Relaxed structures from a DFT study of these cases:
- an As vacancy with added O near the interface of Al2O3 on cation-terminated In0.5Ga0.5As(001)
- an As vacancy near the interface of Al2O3 on cation-terminated In0.5Ga0.5As(001)

They can include metastable forms and reference structures, such as a clean host or a free molecule. Learned potentials proposed many of the starting structures, and made any amorphous part.

A periodic cell (Al58As47Ga28H2In28O99, charge +1), relaxed in HSE06:
262
Lattice="11.849 0 0 0 11.7451 0 0.4268 0.5867 31.418" pbc="T T T"
In 6.49 5.659 0.023
In 0.498 0.116 0.077
Ga 9.071 3.153 0.08
O 7.872 10.598 0.137
Ga 2.663 3.324 0.246
In 11.412 6.617 0.275
In 6.141 0.057 0.483
Ga 2.913 9.164 0.83
Ga 8.966 9.278 0.853
As 4.395 4.735 1.538
As 7.654 1.817 1.667
As 10.26 4.712 1.661
As 1.693 1.677 1.84
As 1.544 7.474 1.827
As 7.529 7.468 1.762
As 10.562 10.776 1.885
As 4.43 10.611 2.012
In 0.054 3.225 3.131
In 5.94 3.267 3.096
Ga 9.038 0.37 3.23
Ga 3.105 6.085 3.196
Ga 8.894 6.074 3.252
In 6.005 8.961 3.307
In 0.092 9.117 3.326
Ga 3.022 0.34 3.404
As 7.649 10.539 4.639
As 4.484 1.789 4.734
As 10.331 1.838 4.73
As 1.694 4.636 4.655
As 7.534 4.628 4.712
As 10.314 7.572 4.691
As 4.347 7.581 4.751
As 1.695 10.542 4.809
In 0.104 6.128 6.14
In 6.058 0.24 6.153
In 11.905 0.308 6.178
Ga 3.055 3.207 6.172
Ga 8.941 3.226 6.202
In 5.987 6.128 6.188
Ga 3.039 9.068 6.246
Ga 8.972 9.072 6.151
As 10.341 4.684 7.648
As 7.589 7.62 7.639
As 10.327 10.547 7.637
As 1.686 1.743 7.653
As 7.614 1.72 7.67
As 4.411 4.653 7.669
As 1.659 7.592 7.679
As 4.446 10.54 7.655
Ga 3.06 0.256 9.098
Ga 8.986 0.258 9.131
In 6.022 3.192 9.133
In 11.927 3.202 9.12
Ga 3.036 6.107 9.113
Ga 8.967 6.156 9.097
In 6.001 9.061 9.143
In 11.91 9.091 9.121
As 4.427 1.708 10.591
As 10.369 1.719 10.623
As 1.668 4.669 10.604
As 7.624 4.682 10.602
As 4.412 7.541 10.593
As 10.329 7.601 10.589
As 7.602 10.54 10.597
As 1.674 10.557 10.588
Ga 3.053 3.177 12.018
Ga 2.993 8.994 11.991
Ga 8.952 9.059 12.043
In 6.055 0.29 12.077
In 11.989 0.293 12.123
Ga 9.02 3.228 12.061
In 6.005 6.101 12.107
In 11.931 6.153 12.067
As 4.381 10.464 13.378
As 7.622 1.831 13.538
As 10.367 10.5 13.484
As 1.736 1.819 13.624
As 4.375 4.588 13.559
As 10.406 4.681 13.603
As 1.615 7.629 13.589
As 7.636 7.553 13.555
Ga 9.1 0.354 14.847
Ga 2.89 5.988 14.938
In 5.936 9.033 14.869
Ga 3.054 11.868 14.861
In 5.984 3.213 15.1
Ga 9.055 6.149 15.085
In 11.71 8.939 15.105
In 0.254 3.394 15.164
O 1.733 4.941 16.117
As 7.653 10.594 16.14
As 4.708 1.239 16.33
As 1.557 10.575 16.316
As 4.405 7.418 16.367
As 10.466 1.712 16.516
As 7.684 4.575 16.547
As 10.444 7.332 16.753
Ga 2.915 8.959 17.517
Ga 8.839 9.003 17.507
In 6.429 6.474 17.772
In 0.369 0.428 18.04
Ga 8.933 2.904 18.041
In 1.742 5.654 18.041
O 1.535 7.714 18.147
In 6.543 11.924 18.07
Ga 3.468 1.875 18.197
O 7.333 8.219 18.398
O 1.653 2.065 18.577
O 7.939 1.526 18.935
O 4.391 3.262 19.008
O 3.352 9.872 18.966
H 9.664 3.793 19.081
O 8.765 10.196 19.077
O 3.37 5.911 19.439
O 0.839 4.619 19.624
Al 0.858 8.264 19.649
O 4.043 0.815 19.658
O 5.95 10.562 19.705
Al 4.659 4.761 19.797
O 6.055 5.848 19.766
O 11.305 9.253 19.802
Al 7.273 9.363 19.767
O 11.668 11.712 19.978
Al 1.221 2.926 20.061
Al 10.162 10.672 20.132
Al 4.146 10.838 20.109
O 11.813 7.038 20.602
Al 4.428 2.261 20.734
Al 8.033 1.48 20.766
O 11.522 2.529 20.785
O 2.231 8.283 20.799
O 6.302 2.2 20.929
Al 3.122 6.81 20.949
O 9.606 0.536 21.108
O 2.635 2.948 21.121
Al 0.465 5.492 21.14
O 7.171 8.255 21.19
Al 6.224 6.723 21.333
O 4.789 4.034 21.416
Al 10.893 8.409 21.431
O 8.59 3.112 21.501
O 9.509 9.633 21.458
Al 11.46 0.855 21.629
O 3.246 10.6 21.736
Al 10.325 3.283 21.914
Al 6.78 3.684 21.942
O 2.129 5.639 21.879
O 4.564 6.926 21.903
O 7.4 11.941 21.953
O 10.963 4.931 22.138
O 4.365 1.132 22.222
O 6.96 5.459 22.339
Al 2.161 9.252 22.317
O 1.291 0.933 22.372
Al 3.063 4.117 22.454
O 9.826 7.423 22.473
Al 8.425 8.607 22.534
O 0.339 9.101 22.478
Al 6.043 1.065 22.672
Al 9.022 11.497 22.813
Al 2.886 12.037 22.843
O 10.896 11.458 23.009
O 11.054 2.336 23.217
O 6.565 2.695 23.38
Al 10.292 6.036 23.438
O 2.862 8.102 23.52
O 1.615 3.781 23.603
O 4.157 4.795 23.694
O 8.552 9.993 23.707
Al 1.09 2.072 23.778
Al 3.798 6.589 23.822
Al 11.859 10.267 23.799
O 8.895 1.187 23.948
O 7.581 7.72 23.853
Al 7.3 6.012 24.032
O 1.855 10.376 23.971
O 8.971 5.199 24.213
O 6.24 0.466 24.415
O 2.821 1.298 24.352
O 11.748 6.376 24.397
Al 7.396 1.783 24.62
Al 1.179 5.138 24.727
O 5.278 6.852 24.715
Al 10.345 1.718 24.908
Al 2.424 8.992 24.997
Al 8.183 8.967 25.127
O 12.12 1.484 25.219
Al 5.059 4.675 25.232
O 6.817 4.817 25.228
O 2.62 5.994 25.22
O 11.055 9.596 25.208
O 6.377 9.577 25.419
O 9.486 7.605 25.548
Al 8.565 4.178 25.711
Al 11.411 7.805 25.676
O 10.274 3.404 25.771
Al 3.715 1.49 25.886
Al 5.415 8.187 25.892
Al 6.118 11.252 25.904
O 4.639 3.058 25.955
O 7.876 2.558 26.061
O 1.267 8.35 26.131
O 3.736 8.795 26.127
O 9.775 0.543 26.288
O 1.053 4.345 26.305
O 4.61 11.852 26.555
O 8.623 9.742 26.697
Al 10.314 10.545 26.687
Al 0.76 1.089 26.833
O 4.536 5.393 26.874
Al 2.632 5.147 27.011
O 11.162 6.612 27.034
O 12.116 11.214 27.043
O 2.414 1.522 27.121
Al 11.44 3.705 27.097
Al 9.396 6.696 27.054
O 6.607 7.495 27.061
O 8.738 5.09 27.244
O 6.979 12.101 27.239
Al 8.492 1.331 27.395
Al 2.619 8.15 27.528
Al 4.861 3.704 27.724
O 11.57 2.105 27.864
O 1.937 6.513 27.946
Al 7.661 8.877 28.035
Al 5.617 6.368 28.098
O 3.114 3.855 28.195
O 10.852 9.488 28.197
O 4.197 7.62 28.319
O 6.268 4.659 28.444
Al 12.133 6.253 28.435
O 6.091 9.729 28.434
Al 5.439 12.174 28.377
O 4.921 2.146 28.476
O 8.771 2.728 28.526
O 8.885 7.504 28.467
O 1.994 9.571 28.633
Al 0.396 10.445 28.594
Al 8.006 4.271 28.716
O 11.78 4.539 28.682
Al 3.092 1.996 28.759
O 9.263 12.119 28.854
O 3.735 11.944 29.148
Al 10.632 1.412 29.244
Al 5.202 8.588 29.397
Al 10.017 8.515 29.454
O 8.474 9.555 29.501
O 6.157 7.124 29.738
O 11.47 7.228 29.672
Al 3.046 10.504 29.736
O 11.802 11.789 29.712
Al 8.09 11.203 29.793
O 1.725 2.163 29.912
O 6.53 12.063 29.852
Al 0.646 3.569 30.026
O 8.299 4.783 30.439
O 10.894 2.71 30.553
O 4.179 9.388 30.551
H 4.127 3.27 30.681
O 1.496 4.668 31.08
O 10.443 8.807 31.186
O 2.154 10.786 31.221

A periodic cell (Al58As47Ga28H2In28O99, net moment 1 μB), relaxed in HSE06:
262
Lattice="11.849 0 0 0 11.7451 0 0.4268 0.5867 31.418" pbc="T T T"
In 6.491 5.644 0.028
In 0.48 0.124 0.065
Ga 9.078 3.152 0.087
O 7.85 10.59 0.128
Ga 2.651 3.32 0.241
In 11.419 6.61 0.272
In 6.135 0.065 0.473
Ga 2.904 9.176 0.83
Ga 8.956 9.276 0.836
As 4.389 4.73 1.536
As 7.649 1.817 1.666
As 10.258 4.714 1.663
As 1.68 1.676 1.834
As 1.542 7.478 1.824
As 7.525 7.466 1.755
As 10.548 10.776 1.873
As 4.426 10.619 2.008
In 0.047 3.224 3.13
In 5.935 3.267 3.096
Ga 9.029 0.367 3.225
Ga 3.103 6.088 3.191
Ga 8.888 6.077 3.251
In 6 8.96 3.296
In 0.081 9.121 3.316
Ga 3.014 0.342 3.398
As 1.688 4.639 4.644
As 7.641 10.538 4.629
As 4.474 1.79 4.726
As 10.322 1.834 4.723
As 7.529 4.628 4.708
As 4.342 7.583 4.742
As 10.308 7.573 4.683
As 1.685 10.543 4.8
In 6.048 0.237 6.145
In 0.097 6.126 6.133
Ga 8.964 9.071 6.142
In 11.896 0.306 6.175
Ga 3.045 3.209 6.164
Ga 8.932 3.221 6.198
In 5.979 6.127 6.184
Ga 3.028 9.066 6.238
As 1.677 1.747 7.64
As 10.335 4.68 7.635
As 7.582 7.622 7.626
As 4.436 10.537 7.641
As 10.318 10.542 7.625
As 7.603 1.716 7.659
As 4.397 4.654 7.656
As 1.65 7.589 7.669
Ga 8.974 0.25 9.123
Ga 3.05 0.256 9.085
In 6.004 3.188 9.121
In 11.92 3.202 9.118
Ga 3.024 6.104 9.112
Ga 8.959 6.151 9.084
In 5.993 9.06 9.136
In 11.899 9.085 9.114
As 4.418 1.698 10.575
As 10.355 1.711 10.601
As 1.659 4.664 10.603
As 7.606 4.68 10.573
As 4.404 7.544 10.578
As 10.319 7.592 10.575
As 7.592 10.535 10.591
As 1.66 10.563 10.562
Ga 3.044 3.157 12.017
Ga 8.995 3.22 12.033
Ga 2.984 9.01 11.969
Ga 8.941 9.044 12.036
In 6.043 0.284 12.077
In 11.978 0.293 12.111
In 5.999 6.098 12.092
In 11.915 6.149 12.072
As 4.377 10.461 13.371
As 7.613 1.824 13.527
As 4.381 4.583 13.524
As 1.632 7.636 13.546
As 10.345 10.5 13.463
As 1.712 1.801 13.609
As 10.381 4.637 13.558
As 7.616 7.556 13.552
Ga 9.084 0.342 14.855
Ga 2.882 5.966 14.917
In 5.892 9.006 14.892
Ga 3.038 11.859 14.858
Ga 9.004 6.069 15.032
In 5.971 3.213 15.088
In 11.769 8.989 15.056
In 0.261 3.417 15.156
O 1.64 4.949 15.9
As 7.607 10.599 16.14
As 4.68 1.258 16.324
As 1.59 10.555 16.346
As 4.391 7.393 16.353
As 10.463 1.689 16.482
As 7.658 4.57 16.557
As 10.386 7.376 16.635
Ga 8.792 9.022 17.52
Ga 2.872 8.843 17.563
In 0.659 5.701 17.704
In 6.37 6.46 17.806
In 0.372 0.433 18.035
Ga 8.937 2.873 18.017
O 1.454 7.691 18.147
In 6.494 11.938 18.084
Ga 3.456 1.917 18.203
O 7.314 8.206 18.408
O 1.643 2.062 18.588
O 7.938 1.51 18.928
O 4.446 3.235 19.035
H 9.677 3.769 19.047
O 3.35 9.831 18.96
O 8.757 10.175 19.094
O 3.475 5.973 19.485
O 4.042 0.801 19.64
O 0.808 4.647 19.671
Al 0.867 8.239 19.677
O 5.936 10.554 19.709
Al 4.649 4.773 19.797
O 6.131 5.79 19.796
O 11.299 9.233 19.825
Al 7.253 9.353 19.78
Al 1.221 2.977 20.048
O 11.673 11.69 19.967
Al 10.168 10.654 20.136
Al 4.122 10.822 20.097
O 11.802 7.042 20.65
Al 4.439 2.257 20.721
Al 8.051 1.473 20.762
O 11.532 2.506 20.787
O 2.234 8.278 20.826
O 6.316 2.166 20.935
Al 3.163 6.812 20.933
O 9.619 0.524 21.101
O 2.645 2.961 21.114
Al 0.507 5.506 21.169
O 7.173 8.249 21.204
Al 6.229 6.705 21.344
O 4.825 4.018 21.425
O 8.605 3.107 21.487
Al 10.896 8.411 21.457
O 9.511 9.644 21.487
Al 11.476 0.842 21.605
O 3.237 10.602 21.737
Al 10.343 3.283 21.903
Al 6.766 3.685 21.924
O 2.163 5.667 21.928
O 4.586 6.954 21.958
O 7.417 11.925 21.953
O 4.373 1.129 22.214
O 10.984 4.928 22.156
Al 2.164 9.249 22.328
O 1.294 0.929 22.374
Al 3.084 4.124 22.447
O 6.98 5.452 22.355
O 9.821 7.425 22.499
Al 8.42 8.605 22.549
O 0.341 9.106 22.503
Al 6.057 1.068 22.648
Al 9.033 11.481 22.807
Al 2.894 12.047 22.836
O 10.905 11.467 23.015
O 11.06 2.352 23.23
O 6.583 2.695 23.37
Al 10.314 6.028 23.437
O 2.869 8.119 23.545
O 1.629 3.781 23.604
O 4.171 4.802 23.691
O 8.549 9.989 23.725
Al 1.088 2.079 23.767
Al 3.814 6.6 23.778
Al 11.869 10.281 23.812
O 8.902 1.177 23.948
O 7.569 7.716 23.872
Al 7.342 5.997 24.03
O 1.857 10.388 23.994
O 8.997 5.196 24.229
O 2.83 1.309 24.346
O 6.243 0.469 24.405
O 11.761 6.382 24.406
Al 7.404 1.782 24.607
Al 1.197 5.139 24.72
O 5.251 6.835 24.758
Al 10.355 1.715 24.893
Al 2.429 9.004 25.013
Al 8.179 8.963 25.139
O 12.128 1.481 25.216
Al 5.06 4.743 25.237
O 6.831 4.83 25.241
O 2.637 5.983 25.234
O 11.059 9.599 25.217
O 6.37 9.578 25.435
O 9.486 7.609 25.56
Al 8.57 4.171 25.714
Al 11.417 7.806 25.675
O 10.272 3.392 25.777
Al 3.72 1.52 25.874
Al 5.407 8.186 25.906
Al 6.112 11.261 25.891
O 4.634 3.097 25.955
O 7.872 2.551 26.061
O 1.271 8.353 26.144
O 3.737 8.815 26.153
O 9.782 0.538 26.287
O 1.051 4.351 26.305
O 4.613 11.878 26.551
O 8.624 9.74 26.709
Al 10.317 10.543 26.688
Al 0.766 1.092 26.83
O 4.543 5.413 26.907
Al 2.636 5.156 27.005
O 11.167 6.615 27.036
O 12.121 11.219 27.048
O 2.418 1.536 27.114
Al 11.443 3.705 27.091
Al 9.402 6.692 27.057
O 6.606 7.504 27.081
O 6.978 12.096 27.236
O 8.753 5.081 27.251
Al 8.494 1.321 27.38
Al 2.619 8.156 27.538
Al 4.864 3.719 27.718
O 11.577 2.108 27.866
O 1.943 6.516 27.956
Al 7.667 8.87 28.044
Al 5.62 6.372 28.116
O 3.114 3.863 28.198
O 10.857 9.488 28.203
O 4.197 7.634 28.338
Al 12.138 6.251 28.432
Al 5.435 12.19 28.364
O 4.924 2.16 28.473
O 8.806 2.716 28.527
O 6.284 4.657 28.452
O 8.891 7.495 28.474
O 6.112 9.733 28.469
O 1.991 9.58 28.645
Al 0.393 10.457 28.6
Al 8.021 4.261 28.715
O 11.775 4.54 28.68
Al 3.093 2.011 28.751
O 9.249 12.105 28.847
O 3.736 11.955 29.143
Al 10.598 1.433 29.228
Al 5.206 8.594 29.413
Al 10.026 8.51 29.455
O 8.486 9.545 29.511
O 11.474 7.223 29.673
Al 3.048 10.517 29.736
O 11.782 11.804 29.711
O 6.153 7.122 29.756
Al 8.07 11.192 29.779
O 6.524 12.08 29.845
O 1.729 2.169 29.912
Al 0.641 3.568 30.017
O 8.305 4.772 30.442
O 10.892 2.712 30.555
O 4.178 9.403 30.559
H 4.126 3.276 30.681
O 1.486 4.669 31.078
O 10.45 8.802 31.189
O 2.15 10.801 31.219

A periodic cell (Al58As47Ga28H2In28O99, net moment 1 μB), relaxed in HSE06:
262
Lattice="11.849 0 0 0 11.7451 0 0.4268 0.5867 31.418" pbc="T T T"
In 6.492 5.66 0.028
In 0.5 0.121 0.082
Ga 9.072 3.153 0.078
O 7.858 10.597 0.14
Ga 2.662 3.33 0.251
In 11.411 6.617 0.276
In 6.133 0.064 0.482
Ga 2.912 9.171 0.836
Ga 8.959 9.281 0.851
As 4.392 4.743 1.534
As 7.647 1.822 1.662
As 10.253 4.715 1.658
As 1.69 1.683 1.841
As 1.539 7.48 1.824
As 7.523 7.472 1.761
As 10.555 10.781 1.878
As 4.424 10.621 2.015
In 0.045 3.229 3.128
In 5.934 3.272 3.094
Ga 9.03 0.374 3.223
Ga 3.097 6.09 3.192
Ga 8.887 6.078 3.251
In 5.999 8.965 3.303
In 0.083 9.123 3.322
Ga 3.013 0.344 3.408
As 1.686 4.641 4.641
As 7.643 10.545 4.626
As 4.476 1.796 4.727
As 10.322 1.841 4.719
As 7.525 4.633 4.706
As 4.339 7.585 4.739
As 10.306 7.576 4.681
As 1.684 10.545 4.805
In 6.051 0.243 6.143
In 0.096 6.13 6.131
Ga 8.963 9.078 6.141
In 11.894 0.313 6.174
Ga 3.043 3.215 6.163
Ga 8.933 3.229 6.195
In 5.976 6.133 6.183
Ga 3.029 9.069 6.239
As 1.674 1.754 7.636
As 10.335 4.686 7.631
As 7.578 7.63 7.621
As 4.439 10.542 7.635
As 10.314 10.551 7.622
As 7.605 1.724 7.653
As 4.395 4.66 7.653
As 1.649 7.592 7.664
Ga 3.05 0.262 9.075
Ga 8.974 0.262 9.122
In 6.006 3.196 9.115
In 11.917 3.208 9.118
Ga 3.022 6.11 9.11
Ga 8.959 6.161 9.077
In 5.993 9.069 9.136
In 11.896 9.089 9.105
As 1.659 10.567 10.546
As 4.421 1.702 10.562
As 10.352 1.721 10.604
As 1.657 4.672 10.598
As 7.608 4.689 10.561
As 4.4 7.553 10.573
As 10.313 7.605 10.567
As 7.592 10.547 10.586
Ga 3.047 3.16 12.002
Ga 8.992 3.239 12.035
Ga 2.977 9.02 11.962
Ga 8.942 9.063 12.037
In 6.042 0.294 12.074
In 11.976 0.285 12.1
In 6.006 6.111 12.079
In 11.906 6.158 12.061
As 4.37 10.471 13.364
As 7.61 1.836 13.524
As 4.391 4.588 13.499
As 7.618 7.568 13.537
As 1.604 7.664 13.533
As 10.356 10.502 13.473
As 1.713 1.797 13.582
As 10.36 4.673 13.558
Ga 9.094 0.362 14.846
Ga 2.856 5.972 14.837
In 5.911 9.033 14.873
Ga 3.033 11.87 14.851
In 5.97 3.227 15.089
In 0.264 3.434 15.098
Ga 9.037 6.15 15.063
In 11.713 8.945 15.101
O 1.644 4.922 15.84
As 7.627 10.611 16.131
As 4.678 1.264 16.324
As 4.375 7.407 16.312
As 1.564 10.567 16.324
As 10.471 1.733 16.472
As 7.669 4.583 16.543
As 10.425 7.336 16.732
Ga 2.892 8.91 17.536
Ga 8.807 8.997 17.478
In 6.375 6.477 17.759
In 0.357 0.444 18.017
Ga 8.935 2.896 18.019
In 1.767 5.551 17.971
In 6.516 11.938 18.069
Ga 3.457 1.9 18.21
O 1.534 7.699 18.159
O 7.3 8.219 18.379
O 1.649 2.035 18.63
O 7.943 1.519 18.928
O 4.421 3.248 19.041
O 3.418 9.836 18.951
H 9.666 3.776 19.067
O 8.768 10.164 19.071
O 3.419 5.927 19.496
O 4.055 0.808 19.654
O 0.847 4.598 19.733
Al 0.853 8.211 19.658
O 5.966 10.573 19.719
Al 4.675 4.762 19.816
O 6.09 5.833 19.774
O 11.302 9.213 19.82
Al 7.266 9.353 19.755
O 11.668 11.673 19.954
Al 1.227 2.923 20.105
Al 10.165 10.633 20.117
Al 4.153 10.831 20.103
Al 4.444 2.252 20.737
O 11.821 7.026 20.667
Al 8.051 1.467 20.759
O 11.523 2.482 20.815
O 2.233 8.28 20.812
O 6.319 2.175 20.939
Al 3.147 6.818 20.969
O 9.616 0.511 21.098
O 2.661 2.934 21.154
Al 0.498 5.487 21.196
O 7.183 8.25 21.188
Al 6.239 6.715 21.335
O 4.828 4.023 21.434
O 8.605 3.097 21.504
Al 10.903 8.401 21.456
O 9.519 9.633 21.477
Al 11.471 0.807 21.59
O 3.241 10.602 21.735
Al 10.34 3.268 21.93
Al 6.785 3.677 21.938
O 2.167 5.661 21.948
O 4.59 6.94 21.939
O 7.419 11.931 21.961
O 4.382 1.119 22.226
O 10.974 4.917 22.173
O 6.984 5.453 22.344
Al 2.163 9.253 22.319
O 1.287 0.921 22.375
Al 3.084 4.112 22.471
O 9.824 7.421 22.499
Al 8.425 8.604 22.539
O 0.344 9.105 22.503
Al 6.062 1.062 22.664
Al 9.035 11.482 22.807
Al 2.893 12.044 22.839
O 10.907 11.461 23.01
O 11.057 2.365 23.268
O 6.584 2.692 23.382
Al 10.304 6.027 23.446
O 2.871 8.113 23.533
O 1.623 3.776 23.614
O 4.173 4.793 23.705
O 8.554 9.986 23.717
Al 1.074 2.071 23.773
Al 3.802 6.589 23.8
Al 11.87 10.277 23.812
O 7.571 7.716 23.862
O 8.909 1.169 23.958
Al 7.329 6 24.03
O 1.86 10.384 23.991
O 8.987 5.195 24.235
O 2.827 1.306 24.349
O 6.25 0.465 24.417
O 11.754 6.379 24.411
Al 7.412 1.776 24.615
Al 1.186 5.135 24.728
O 5.256 6.841 24.746
Al 10.352 1.72 24.916
Al 2.428 8.997 25.006
Al 8.18 8.965 25.132
O 12.126 1.471 25.228
Al 5.062 4.717 25.245
O 6.825 4.829 25.242
O 2.626 5.986 25.23
O 11.058 9.601 25.219
O 6.373 9.578 25.43
O 9.484 7.61 25.557
Al 8.566 4.175 25.725
Al 11.414 7.806 25.678
O 10.271 3.398 25.8
Al 3.719 1.508 25.879
Al 5.41 8.187 25.899
Al 6.12 11.257 25.904
O 4.636 3.083 25.964
O 7.875 2.553 26.061
O 1.27 8.352 26.14
O 3.736 8.805 26.146
O 9.78 0.544 26.306
O 1.051 4.348 26.313
O 4.616 11.871 26.556
O 8.622 9.744 26.703
Al 10.315 10.546 26.691
Al 0.769 1.086 26.839
O 4.535 5.407 26.9
Al 2.631 5.152 27.011
O 11.161 6.618 27.041
O 2.42 1.529 27.121
Al 11.446 3.702 27.107
Al 9.395 6.699 27.06
O 6.601 7.503 27.076
O 12.122 11.214 27.055
O 6.983 12.098 27.248
O 8.735 5.095 27.255
Al 8.492 1.336 27.401
Al 2.619 8.152 27.536
Al 4.858 3.714 27.729
O 11.581 2.103 27.877
O 1.938 6.515 27.954
Al 7.659 8.881 28.04
Al 5.612 6.376 28.114
O 3.109 3.859 28.203
O 10.851 9.49 28.205
O 4.192 7.628 28.339
Al 12.133 6.255 28.437
O 6.094 9.736 28.449
Al 5.438 12.183 28.374
O 4.922 2.155 28.482
O 8.755 2.732 28.532
O 6.264 4.667 28.461
O 8.883 7.506 28.474
O 1.995 9.571 28.646
Al 0.398 10.443 28.601
Al 8 4.278 28.722
O 11.777 4.542 28.69
Al 3.093 2.002 28.759
O 9.262 12.126 28.87
O 3.735 11.949 29.147
Al 10.642 1.404 29.252
Al 5.204 8.596 29.408
Al 10.016 8.517 29.457
O 8.476 9.56 29.505
O 11.469 7.23 29.676
Al 3.049 10.51 29.741
O 11.805 11.784 29.722
O 6.157 7.131 29.751
Al 8.082 11.207 29.794
O 1.728 2.164 29.916
O 6.524 12.072 29.854
Al 0.648 3.57 30.028
O 8.3 4.79 30.444
O 10.897 2.708 30.557
O 4.183 9.399 30.561
H 4.124 3.272 30.688
O 1.494 4.671 31.083
O 10.44 8.808 31.19
O 2.156 10.794 31.226
